Calculated properties

* Hf4Zr3N8 (space group C2/m): r²SCAN electronic DOS in a window of about ±0.4 eV centered on the Fermi energy 0.196 states/eV per atom
* Sc3Ir2Cu(110) (space group P4/mmm), 4.4 Å film: HSE06 (remark: doubtful: it includes the strain energy of another functional's geometry) surface energy per unit area 1.6 J/m^2
* RbCl3 (space group R-3m), F atom occupying a Cl lattice site (2-fold site), 8.33% F: r2SCAN+rVV10 calculated largest gap near E_F 2.340 eV, calculated E_gap (HOMO-LUMO) 1.976 eV
* Ti5Te4 (space group I4/m), Gd substituting for Ti (12-fold site), 1 in 15: HSE06 (remark: doubtful: it includes the strain energy of another functional's geometry) energy of substitution 0.3 eV
* RbKFe2Se4 (space group C2), Sb atom occupying a Se lattice site (5-fold site), 1 in 16: HSE06 (remark: doubtful) calculated largest gap near E_F 0.942 eV
* FeZn2 (space group Cmcm), (001) surface, 6.3 Å film: PBEsol electronic DOS in a window of about ±0.2 eV centered on the Fermi energy 0.779 states/eV per atom, maximum atom-resolved spin moment 2.541 μ_B
* TaIrRh (space group P6_3/mmc): PBEsol ΔE_f -0.5 eV/atom
* Ta3AlC2 MAX phase, In atom occupying a Ta lattice site (3-fold site), 1 in 24: PBEsol energy of substitution 4.0 eV